Task: estimate the DFT (LDA) result for a (010)-oriented Ga2SSeTe surface (space group Cm, No. 8) (9.7 Å film).
Answer: electron affinity χ 4.1 eV

Q: What does DFT-HSE06 give for a (10-10)-oriented Cs2PbCl6 surface (space group P-3m1, No. 164) (18.9 Å film)?
A: The ⟨d_NN⟩ is 2.774 Å, the slab thickness between the outermost nuclei is 17.02 Å and the separation of the closest pair of atoms is 2.504 Å.

Q: What does MS-PBEl give for a neutral Sb-on-P antisite (next to 6 Ti) in ZrTi3Sb2P2 (space group P3m1) (32-atom cell, from the pure elements) (remark: doubtful: it includes the strain energy of another functional's geometry)?
A: The defect formation energy is 2.1 eV.

Task: estimate the DFT-r2SCAN result for a neutral vacancy on the Hf sublattice in HfZrCSb (space group P63mc, No. 186) (32-atom cell).
Answer: average displacement of first-nearest-neighbor atoms away from the defect site 0.146 Å and maximum atomic displacement in the host lattice 0.146 Å

Q: What does r²SCAN+D3(BJ) give for neutral interstitial Cl in Cs2SnCl4Br2 (space group I4/mmm, No. 139) (36-atom cell)?
A: The M_tot per cell is 1 μB and the maximum atom-resolved spin moment is 0.518 μB.

Task: estimate the DFT-r2SCAN result for Si substituting for As (4-fold site) in Mg4PbP2As2 (space group P4/mmm) (1 in 8).
Answer: substitution energy E_sub 1.0 eV

Task: estimate the DFT-r2SCAN result for a neutral Sc vacancy (8-fold site) in Mg5Sc3 (space group Cmmm) (32-atom cell).
Answer: average displacement of first-nearest-neighbor atoms away from the defect site -0.215 Å and maximum atomic displacement in the host lattice 0.279 Å

Q: What does OFR2 give for a substitutional Cd impurity at the Pd site in Rh7Pd (space group Fm-3m, No. 225) (1 in 4) (remark: doubtful: it includes the strain energy of another functional's geometry)?
A: The substitution energy E_sub is 0.2 eV.

Q: What does TASK give for a neutral vacancy on the Hf sublattice in Sn2HfSiO6 (space group R3, No. 146) (40-atom cell) (remark: doubtful: the moment doesn't fit the electron count, so bands are partly filled on this k-mesh)?
A: The M_tot per cell is 2.444 μB and the maximum atom-resolved spin moment is 0.232 μB.

Task: estimate the DFT-r2SCAN result for a substitutional Co impurity at the Fe site in FeAl3Si2 (space group Pbcn, No. 60) (1 in 4).
Answer: N(E) within ~0.4 eV of E_F 0.228 states/eV per atom

Task: estimate the DFT-HSE06 result for the (001) surface of TaNb5Mo6 (space group Immm) (20.3 Å film).
Answer: N(E) within ~0.2 eV of E_F 0.627 states/eV per atom

Q: What does DFT-PBEsol give for a substitutional Pt impurity at the Rh site (site 2 of 3) in Mg4FeRh5 (space group P4/mmm, No. 123) (5% Pt) (remark: doubtful)?
A: The N(E) within ~0.4 eV of E_F is 0.642 states/eV per atom.